Calculated properties

Within PBEsol, MgZn$_{2}$CdS$_{3}$Se [Cm] is found to have a formation energy per atom of -0.87 eV/atom.